DFT results

shorted FeCAP made of (001)-oriented Pca21 Hf$_{0.5}$Zr$_{0.5}$O$_{2}$ and (111)-oriented, titanium-terminated TiN electrodes, 8 cation planes thick, ordered alloy, rock-salt TiN strained to fit the film, abrupt single-domain model, polarization counted from cubic fluorite, with Ti in place of all the outermost cations at its top interface by LDA on r2SCAN+rVV10 geometries (remark: not checked against measurements; sensitive to spin; such voltages were far off in lab checks, mostly with the wrong sign) => built-in voltage (top electron barrier minus bottom, at zero displacement field) 0.33 V
short-circuited Pt/PbTiO$_{3}$/Pt heterostructure (tetragonal P4mm film, all layers (001)-oriented), 17 cation planes thick, ending in PbO, fcc Pt strained to fit the film, abrupt single-domain model, with Ca in place of all the outermost cations at its top interface by r2SCAN+rVV10 (remark: not checked against measurements; carriers spilled into the film in r2SCAN+rVV10, so barriers and fields reflect a pinned band edge, not the interface; such voltages were far off in lab checks, mostly with the wrong sign) => built-in voltage (top electron barrier minus bottom, at zero displacement field) -0.62 V
a shorted capacitor of wurtzite Al0.67Sc0.33N (0001) between Al(111) electrodes, 8 cation planes thick, ordered alloy with zigzag chains of the rarer cation, fcc Al strained to fit the film, abrupt single-domain model, with 1/3 N removed for each outermost cation at its top interface by TASK on r2SCAN+rVV10 geometries (remark: not checked against measurements; an electrode reconstructed; such voltages were far off in lab checks, mostly with the wrong sign) => built-in voltage (top electron barrier minus bottom, at zero displacement field) -0.37 V
shorted FeCAP made of (001)-oriented Pca21 Hf$_{0.5}$Zr$_{0.5}$O$_{2}$ and W(110) electrodes, 8 cation planes thick, ordered alloy, bcc W strained to fit the film, abrupt single-domain model, polarization counted from cubic fluorite, with 1/2 O added and 1/2 H added for each outermost cation at its top interface by LDA on r2SCAN+rVV10 geometries (remark: not checked against measurements; such voltages were far off in lab checks, mostly with the wrong sign) => built-in voltage (top electron barrier minus bottom, at zero displacement field) -0.04 V
shorted MIM capacitor with a wurtzite Al$_{0.67}$Sc$_{0.33}$N(0001) dielectric and Pt(111) electrodes, 8 cation planes thick, ordered alloy with zigzag chains of the rarer cation, fcc Pt strained to fit the film, abrupt single-domain model, with 1/3 N removed and 1/3 O added for each outermost cation at its top interface by TASK on r2SCAN+rVV10 geometries (remark: not checked against measurements; such voltages were far off in lab checks, mostly with the wrong sign) => built-in voltage (top electron barrier minus bottom, at zero displacement field) -0.31 V
shorted FeCAP made of (111)-oriented Pca21 Hf$_{0.5}$Zr$_{0.5}$O$_{2}$ and Ru(0001) electrodes, 6 cation planes thick, ordered alloy, hcp Ru strained to fit the film, abrupt single-domain model, polarization counted from cubic fluorite, with 1/4 O added for each outermost cation at its top interface by LDA on r2SCAN+rVV10 geometries (remark: not checked against measurements; such voltages were far off in lab checks, mostly with the wrong sign) => built-in voltage (top electron barrier minus bottom, at zero displacement field) 0.00 V
shorted capacitor of wurtzite Al0.67Sc0.33N (0001) on Ti-ended TiN(111) and under Ru(0001), 8 cation planes thick, ordered alloy with zigzag chains of the rarer cation, rock-salt TiN and hcp Ru strained to fit the film, abrupt single-domain model by r2SCAN+rVV10 (remark: not checked against measurements; the bottom electrode is strained by up to 5.6%; such voltages were far off in lab checks, mostly with the wrong sign) => built-in voltage (top electron barrier minus bottom, at zero displacement field) 0.41 V
shorted FeCAP made of (001)-oriented Pca21 Hf$_{0.5}$Zr$_{0.5}$O$_{2}$ and Mo(110) electrodes, 8 cation layers thick, ordered alloy, bcc Mo strained to match the film, abrupt single-domain model, polarization referenced to cubic fluorite, 1/2 N added per outermost cation at the top interface by PBEsol on r2SCAN+rVV10 geometries (remark: not checked against measurements; such voltages were far off in lab checks, mostly with the wrong sign) => built-in voltage (top electron barrier minus bottom, at zero displacement field) -0.03 V